| Formula | Space group | System | Method | Remark | Result |
|---|---|---|---|---|---|
| Ta4Cu3 | P6/mmm | neutral Cu-on-Ta antisite (14-fold site), 28-atom cell | r²SCAN | - | mean outward shift of the defect site's first shell of neighbours -0.015 Å; largest shift of a host atom 0.041 Å |
| CrRu4V3 | Im-3m | - | r²SCAN | doubtful | formation energy -0.24 eV per atom |